First-principles data

* Ba4Y2Cu5FeO14 [Cmmm]: r²SCAN magnetic moment per atom 0.0 μ_B/atom